Simulation summary

Within PET-OMAD-S (machine-learned potential), PtTiSi2 [P21/m, monoclinic] is found to have a shear modulus (Hill average) of 70.51 GPa and a Young's modulus (Hill average) of 182.9 GPa.
NaAg3Li4S4 [P-43m] was studied in PET-OMAD-S (machine-learned potential), where its shear modulus (Hill average) equals 16.95 GPa, its Young's modulus (Hill average) equals 45.80 GPa, its highest zone-centre vibration of the computed cell equals 330.6 cm⁻¹, its energy of mixing from NaLiS and AgLiS in the F-43m structure equals 3.965 meV/atom, its Poisson's ratio (Hill average) equals 0.351 and its longitudinal speed of sound in a polycrystal equals 4.324 km/s.
Within PBEsol, PbSnTe2 [P4/mmm, tetragonal] is found to have a shear modulus (Hill average) of 29.17 GPa, a Young's modulus (Hill average) of 72.66 GPa, an energy of mixing from SnTe and PbTe in the Fm-3m structure of 6.983 meV/atom, a Poisson's ratio (Hill average) of 0.246, a longitudinal speed of sound in a polycrystal of 3.398 km/s and a transverse speed of sound in a polycrystal of 1.973 km/s.
Within PET-OMat-S (machine-learned potential), GaAlSb2 [Cm] is found to have a shear modulus (Hill average) of 21.55 GPa, a Young's modulus (Hill average) of 56.04 GPa, a Poisson's ratio (Hill average) of 0.300, a longitudinal speed of sound in a polycrystal of 3.584 km/s, a transverse speed of sound in a polycrystal of 1.915 km/s and an elastic Debye temperature of 220.7 K.
AuAg5Pt6 [I4/mmm, tetragonal] was studied in PET-OMat-S (machine-learned potential), where its shear modulus (Hill average) equals 39.15 GPa, its Young's modulus (Hill average) equals 107.7 GPa, its highest zone-centre vibration of the computed cell equals 172.4 cm⁻¹ and its energy of mixing from PtAu and PtAg in the P4/mmm structure equals -15.00 meV/atom.
TaHf4C5 [I4/m, tetragonal] was studied in MACE-MPA-0 (machine-learned potential), where its shear modulus (Hill average) equals 221.2 GPa, its Young's modulus (Hill average) equals 535.0 GPa, its elastic constant C11 equals 612.8 GPa, its elastic constant C12 equals 157.3 GPa, its elastic constant C13 equals 149.2 GPa and its elastic constant C33 equals 621.9 GPa.
ordered Hg0.5Zn0.5S [P3m1, trigonal] was studied in PET-OMat-S (machine-learned potential), where its shear modulus (Hill average) equals 23.48 GPa, its Young's modulus (Hill average) equals 62.04 GPa, its elastic constant C11 equals 84.34 GPa, its elastic constant C12 equals 42.34 GPa, its elastic constant C13 equals 39.31 GPa and its elastic constant C33 equals 112.9 GPa.
ordered Cd0.2Hg0.8Te [I-4m2, tetragonal] was studied in SevenNet-l3i5 (machine-learned potential), where its shear modulus (Hill average) equals 12.02 GPa, its Young's modulus (Hill average) equals 32.21 GPa, its elastic constant C11 equals 53.68 GPa, its elastic constant C12 equals 18.07 GPa, its elastic constant C13 equals 29.19 GPa and its elastic constant C33 equals 42.39 GPa. In the lab, Cd0.2Hg0.8Te (alloy, F-43m) shows a Young's modulus of 48.1 GPa (single crystal, (111) face, Bridgman-grown).
AlGaIn2Se3S3 [P1, triclinic] was studied in PET-OMat-S (machine-learned potential), where its shear modulus (Hill average) equals 19.79 GPa, its Young's modulus (Hill average) equals 53.74 GPa, its highest zone-centre vibration of the computed cell equals 330.9 cm⁻¹, its energy of mixing from In2GaAlSe6 and In2GaAlS6 in the R3 structure equals 8.027 meV/atom, its Poisson's ratio (Hill average) equals 0.358 and its longitudinal speed of sound in a polycrystal equals 4.274 km/s.
Al4As2PSb [Pm, monoclinic] was studied in PET-OMAD-S (machine-learned potential), where its shear modulus (Hill average) equals 34.48 GPa, its Young's modulus (Hill average) equals 87.99 GPa, its highest zone-centre vibration of the computed cell equals 396.8 cm⁻¹ and its energy of mixing from Al4As3Sb and Al4P3Sb in the Pmm2 structure equals 3.509 meV/atom.
ordered Al0.25In0.75N [P-43m, cubic] was studied in PBE, where its shear modulus (Hill average) equals 64.59 GPa, its Young's modulus (Hill average) equals 167.6 GPa, its highest zone-centre vibration of the computed cell equals 614.7 cm⁻¹, its energy of mixing from InN and AlN in the F-43m structure equals 39.23 meV/atom, its Poisson's ratio (Hill average) equals 0.297 and its Vickers hardness (empirical estimate) equals 9.753 GPa.
AlGaInYN4 [Cm, monoclinic] was studied in PET-OMAD-S (machine-learned potential), where its shear modulus (Hill average) equals 45.81 GPa, its Young's modulus (Hill average) equals 123.9 GPa, its highest zone-centre vibration of the computed cell equals 715.2 cm⁻¹, its energy of mixing from In2GaAlN4 and Y2GaAlN4 in the Cm structure equals 7.469 meV/atom, its Poisson's ratio (Hill average) equals 0.353 and its longitudinal speed of sound in a polycrystal equals 6.109 km/s.
Within PET-OMat-S (machine-learned potential), Bi2ZrSr [R-3m, rhombohedral] is found to have a shear modulus (Hill average) of 17.41 GPa, a Young's modulus (Hill average) of 46.42 GPa, an elastic constant C11 of 66.25 GPa, an elastic constant C12 of 27.94 GPa, an elastic constant C13 of 43.00 GPa and an elastic constant C33 of 57.39 GPa.
Mg2CdZn2S5 [R3m] was studied in PET-OMat-S (machine-learned potential), where its shear modulus (Hill average) equals 22.60 GPa, its Young's modulus (Hill average) equals 60.05 GPa, its elastic constant C11 equals 89.34 GPa, its elastic constant C12 equals 45.13 GPa, its elastic constant C13 equals 37.86 GPa and its elastic constant C33 equals 105.2 GPa.
sphalerite ZnTe was studied in RPBE, where its shear modulus (Hill average) equals 22.00 GPa, its Young's modulus (Hill average) equals 56.66 GPa, its elastic constant C11 equals 63.92 GPa, its elastic constant C12 equals 34.79 GPa, its elastic constant C44 equals 29.00 GPa and its Poisson's ratio (Hill average) equals 0.288. In the lab, it shows a shear modulus of 23.5 GPa, a Young's modulus of 61.1 GPa, a C11 of 72.2 GPa (cubic), a C12 of 40.78 GPa (cubic, single crystal, 298 K), a C44 of 31.2 GPa (300 K) and a Poisson's ratio of 0.3.
Within PBE, Zn3Cd2Se2Te3 [R3m, rhombohedral] is found to have a shear modulus (Hill average) of 18.24 GPa, a Young's modulus (Hill average) of 47.96 GPa, an elastic constant C11 of 70.00 GPa, an elastic constant C12 of 29.81 GPa and an elastic constant C13 of 26.77 GPa.
Within MACE-MPA-0 (machine-learned potential), Zn2SrBaO2S2 [Amm2, orthorhombic] is found to have a shear modulus (Hill average) of 35.23 GPa, a Young's modulus (Hill average) of 88.74 GPa, a highest zone-centre vibration of the computed cell of 571.6 cm⁻¹ and an energy of mixing from SrZnOS and BaZnOS in the Cmcm structure of 6.196 meV/atom.
Within PET-OMat-S (machine-learned potential), ordered Hf0.2Zr0.8N [R-3m, rhombohedral] is found to have a shear modulus (Hill average) of 130.3 GPa, a Young's modulus (Hill average) of 330.7 GPa, an elastic constant C11 of 403.4 GPa, an elastic constant C12 of 143.3 GPa, an elastic constant C13 of 170.8 GPa and an elastic constant C33 of 371.8 GPa.
In3P2As [I-4m2, tetragonal] was studied in PET-OMAD-S (machine-learned potential), where its shear modulus (Hill average) equals 29.13 GPa, its Young's modulus (Hill average) equals 75.46 GPa, its elastic constant C11 equals 107.6 GPa, its elastic constant C12 equals 28.46 GPa, its elastic constant C13 equals 48.88 GPa and its elastic constant C33 equals 85.25 GPa.
In2AlAs2Sb [P3m1] was studied in PET-OMAD-S (machine-learned potential), where its shear modulus (Hill average) equals 23.54 GPa, its Young's modulus (Hill average) equals 61.23 GPa, its elastic constant C11 equals 82.67 GPa, its elastic constant C12 equals 34.81 GPa, its elastic constant C13 equals 30.96 GPa and its elastic constant C33 equals 102.8 GPa.
Within SevenNet-l3i5 (machine-learned potential), SiS2O6 [P21/c, monoclinic] is found to have a shear modulus (Hill average) of 31.27 GPa, a Young's modulus (Hill average) of 73.62 GPa, a highest zone-centre vibration of the computed cell of 945.4 cm⁻¹, a Poisson's ratio (Hill average) of 0.177, a longitudinal speed of sound in a polycrystal of 5.469 km/s and a transverse speed of sound in a polycrystal of 3.425 km/s.
AlScInYO6 [R3, rhombohedral] was studied in PBEsol, where its shear modulus (Hill average) equals 80.32 GPa, its Young's modulus (Hill average) equals 207.7 GPa, its elastic constant C11 equals 321.4 GPa, its elastic constant C12 equals 160.7 GPa, its elastic constant C13 equals 94.99 GPa and its elastic constant C33 equals 216.1 GPa.
Within PBE+D3(BJ), In2CuLiTe4 [I-4, tetragonal] is found to have a shear modulus (Hill average) of 15.70 GPa, a Young's modulus (Hill average) of 41.46 GPa, an energy of mixing from CuInTe2 and LiInTe2 in the I-42d structure of 3.322 meV/atom, a Poisson's ratio (Hill average) of 0.320, a longitudinal speed of sound in a polycrystal of 3.312 km/s and a transverse speed of sound in a polycrystal of 1.703 km/s.
Within PBE, MgZnGe2O6 [R3] is found to have a shear modulus (Hill average) of 72.97 GPa, a Young's modulus (Hill average) of 189.8 GPa, an elastic constant C11 of 327.2 GPa, an elastic constant C12 of 132.7 GPa, an elastic constant C13 of 72.29 GPa and an elastic constant C33 of 247.0 GPa.